Compound; Space group; Case; Functional; Energy difference ΔE with respect to the R32 arrangement having 71% dissimilar-atom pairs [meV/atom]
GaAlO3; R32; R32 order with 29% unlike pairs; PBEsol; -2.784